Calculated properties

HfO2 [Pca21], vacancy of Hf, charge -1, spin 1/2, about C1 symmetry, nucleus: Hf with 7 O at 2.05 to 2.31 Å, 4.16 Å from the atom with the most spin; DD-PBE0 on HSE06 geometries (remark: the state is in doubt; the electron may be partly the host's own; the isotropic part lacks core polarization); isotropic hyperfine coupling constant of ¹⁷⁷Hf 0.97 MHz; axial part (A∥ − A_iso)/2 of the ¹⁷⁷Hf hyperfine tensor 0.18 MHz